DFT results

r2SCAN+rVV10 gives the reaction GeH4(g) → GeH3* + H* (dissociative adsorption; GeH3 goes to the N atom and H to the Ga atom) at two bonded surface atoms (bare Ga and bare N) on bare GaN(10-10) surface (surface cell area 1.32 nm²) (remark: this method missed its lab check on barriers) an activation energy from the adsorbed state of 0.42 eV, a saddle-point energy relative to the separated reactants of -0.05 eV, an activation energy for the back reaction of 1.99 eV and an energetic span δE, max(E_j − E_i) with state j after state i of 0.42 eV. scalar-relativistic r2SCAN predicts that the isolated neutral Ni–I diatomic system (minimum-energy electronic state among those found) has a highest occupied molecular orbital (HOMO) energy at r = 0.3 Å of -3.34 eV, a highest occupied molecular orbital (HOMO) energy at r = 0.35 Å of -3.99 eV, a highest occupied molecular orbital (HOMO) energy at r = 0.4 Å of -6.23 eV, a highest occupied molecular orbital (HOMO) energy at r = 0.45 Å of -2.36 eV, a highest occupied molecular orbital (HOMO) energy at r = 0.5 Å of -1.93 eV and a highest occupied molecular orbital (HOMO) energy at r = 0.6 Å of -2.37 eV. ωB97M-V//ωB97X-D3(BJ) gives the gas-phase dissociation Ru(PhEt) → Ru + PhEt (PhEt: ethylbenzene) (remark: not checked against measurements; an atom's spin-orbit lowering may be too small) a bond dissociation energy at 0 K of 1.94 eV. r²SCAN predicts that Ag at the Σ27 (115) symmetric tilt grain boundary (tilt axis [1-10]) in fcc Cu (solute swapped for a Cu atom 1.4 Å from the plane of the boundary, one per 1.00 nm² of boundary area) (remark: this method missed its lab check) has an energy change on moving the solute from a substitutional site in bulk Cu to the segregation site of -0.04 eV. ωB97M-V//r2SCAN+rVV10 gives O3 on the pristine trigonal α-quartz SiO2 (0001) surface closed by siloxane bridges (associative (non-dissociative) adsorption at 0.70 nm⁻²) (remark: not checked against measurements) an adsorbate binding energy E_b (more negative = stronger binding) of -0.22 eV. DD-PBE0 on HSE06 geometries gives N on Si's site in beta-Si3N4 (P63/m) (charge 0, spin 1/2, about C1 symmetry) a net unpaired spin on all nitrogen atoms combined of 0.92 electrons and a net unpaired spin on all silicon atoms combined of 0.08 electrons. r2SCAN-D4//ωB97X-D3(BJ) gives the O-loss channel forming NiF⁻ in DEA to gaseous NiOF (remark: not checked against measurements; a ground state's spin is unsure) a minimum energy thermochemically required for the reaction at 0 K of 2.98 eV. binary-encounter-Bethe (BEB) theory on Hartree-Fock orbitals with an ωB97M-V threshold gives gaseous Ir(MeCp) (name: (methylcyclopentadienyl)iridium) (remark: not checked against measurements; Hartree-Fock's electronic state may differ from DFT's) a total electron-impact ionization cross section at 50 eV of 19.2 Å², a total electron-impact ionization cross section at 70 eV of 20.1 Å², a total electron-impact ionization cross section at 100 eV of 19.5 Å², a total electron-impact ionization cross section at 200 eV of 15.4 Å², a total electron-impact ionization cross section at 500 eV of 9.05 Å² and a total electron-impact ionization cross section at 1000 eV of 5.49 Å². PBEsol on HSE06 geometries predicts that N(O) in monoclinic zirconia (charge +2, spin 1/2, on the O site with 3 Zr at a mean 2.09 Å, about C1 symmetry, nucleus: O with 3 Zr at 2.07 to 2.18 Å, 2.63 Å from the atom with the most spin) (remark: the sign means little, as η is near 1) has a ¹⁷O quadrupole coupling constant of 0.44 MHz. rev-vdW-DF2//r2SCAN+rVV10 gives dicobalt hexacarbonyl tert-butylacetylene adsorbed on Ge(100)-(2×1), with one H on each dimer atom (associative (non-dissociative) adsorption at 0.78 nm⁻²) (remark: not checked against measurements) an adsorbate binding energy E_b (more negative = stronger binding) of -0.54 eV. rev-vdW-DF2//r2SCAN+rVV10 predicts that MoCl5 on a clean silicon (100) surface, p(2×2) reconstruction with asymmetric (buckled) dimers (coverage 0.85 per nm², reacted: split into MoCl3 (on Si) and 2 × Cl (on Si), 2 Mo-Cl bonds opened) (remark: the same calculation in r2SCAN+rVV10 missed its lab check; other products may be lower) has an adsorption energy with surface reaction, referenced to the gas-phase molecule (exothermic negative) of -4.86 eV. HSE06 predicts that wurtzite GaN with Zn on 12.5% of the cation sites and W on 4.17% of the cation sites (stress-free, one quasi-random Ga40Zn6W2N48 cell, single domain) (remark: not checked against measurements) has a C11 of 331 GPa, a C12 of 128 GPa, a C13 of 95 GPa, a C33 of 342 GPa and a C44 of 88 GPa. HSE06 gives an O vacancy holding one H (charge 0; as H on metal; the missing O was bonded to 2 Ga and 2 Zn; nearest metals Ga at 1.6 Å, Ga at 1.7 Å, Zn at 2.1 Å, Zn at 2.4 Å and Zn at 2.9 Å) in a-GaZnO (Ga:Zn = 1:1) (remark: not checked against measurements; a learned potential made the glass) an energy above the average of the two neighbouring charge states (positive values indicate a form that is never stable) of 0.96 eV. HSE06 on r2SCAN geometries gives an In atom (neighbours O at 2.03, 2.06, 2.10 and 2.16 Å; nearest metal Ga at 3.19 Å; 4.99 Å from the defect) at an O vacancy (charge +1; the missing O was bonded to 1 In and 2 Ga; nearest metals In at 1.9 Å, Ga at 1.9 Å, Ga at 2.3 Å, Ga at 3.1 Å and Ga at 3.7 Å) in a-InGaO (In:Ga = 1:2) (remark: not checked against measurements; a learned potential made the glass; this method's Ga and In couplings were 30 to 70% too small in two measured radicals; the isotropic part lacks core polarization; this form is never the stable one in HSE06) an a_iso(¹¹⁵In) of 102 MHz, a ¹¹⁵In hyperfine coupling tensor principal component (smallest in magnitude) of 98.0 MHz, a ¹¹⁵In HFCC (intermediate-magnitude principal component) of 98.0 MHz and a principal value of A(¹¹⁵In) with the largest magnitude of 111 MHz. LAK on r2SCAN geometries gives an O atom (bonded to 3 In and 1 Zn; 3.88 Å from the defect) at an O vacancy holding one H (charge +1; as H on metal; the missing O was bonded to 4 In; nearest metals In at 2.2 Å, In at 2.3 Å, In at 2.5 Å, In at 2.7 Å and Zn at 2.9 Å) in a-InZnO (In:Zn = 5:1) (remark: such values missed their lab check; a learned potential made the glass; the sign means little, as η is near 1) a C_Q(¹⁷O) of 2.33 MHz. r2SCAN-D4//ωB97X-D3(BJ) predicts that the gas-phase dissociative electron attachment e⁻ + Hf(NMe2)3(OMe) → Hf(NMe2)2(OMe) + NMe2⁻ (remark: not checked against measurements) has a minimum energy thermochemically required for the reaction at 0 K of 3.41 eV.